DFT results

transition-state theory on ωB97M-V//r2SCAN+rVV10 predicts that the reaction [C6H4N3]* + Ru(tmm)(CO)3 → [C6H4N3]Ru(tmm)(CO)2* + CO (Ru(tmm)(CO)3 = tricarbonyl(trimethylenemethane)ruthenium) at a full inhibitor layer of benzotriazole (bound by benzotriazole + OH* → C6H4N3* + H2O; 2.1 per nm²) on non-crystalline SiO2 with 4.1 surface OH groups per square nanometer (supercell area 1.45 nm², p_gas = 10 Pa) (remark: not checked against measurements; from a constrained structure, not a true saddle; one patch of a glass that a learned potential made; the separated products may be too high; the slab has a lower form; the true top may be higher; with estimated vibrations) has a log10 of the net rate per site in s⁻¹, ignoring competing reactions (150 °C) of -4.8, a log10 of the net rate per site in s⁻¹, ignoring competing reactions (250 °C) of -4.2 and a log10 of the net rate per site in s⁻¹, ignoring competing reactions (350 °C) of -3.8.